DFT results

We ran HSE06 on Hg<sub>Li</sub> in LiSbF<sub>6</sub> in R-3, no. 148 (1 in every 4 substituted) and found that its theoretical maximum bandgap in the neighbourhood of the Fermi energy is 4.305 eV, its theoretical energy gap between occupied and unoccupied states is 0.983 eV, its total spin moment per cell is 1 Bohr magnetons and its highest spin magnetic moment among all atomic sites is 0.531 Bohr magnetons.

We ran r2SCAN+SOC on MoB(100) in I4<sub>1</sub>/amd, no. 141 (7.8 Å slab) and found that its workfunction is 4.36 eV.